DFT results

PBE0-D3(BJ) predicts that the gas-phase reaction TaBr2 → TaBr + Br (remark: a ground state's spin is unsure; spin-orbit coupling is treated only roughly) has a bond dissociation enthalpy at 298 K of 468.5 kJ/mol and a reaction entropy at 298 K and 1 bar of 119 J/(mol K).